Computed values

an AsP(112̄0) slab (space group R3m, No. 160) (9.1-Å-thick slab) was studied in PBEsol, where its E_surf equals 0.62 J m-2.
The (110) surface of MgO (space group Fm-3m) (10.4 Å film) was studied in MACE-MPA-0 (machine-learned potential), where its E_surf equals 1.99 J m-2. In the lab, MgO (Fm-3m) shows a surface energy of 1.2 J/m² (single crystal, solid-vapour).
Within PBEsol, the (010) surface of Al3PAsSb (space group Cm) (6.1 Å film) is found to have an E_surf of 0.80 J m-2.
Within PBE, a LaIn₃(1 1 1) slab (space group Pm3̄m, No. 221) (5.5-Å-thick slab) is found to have an E_surf of 0.68 J m-2.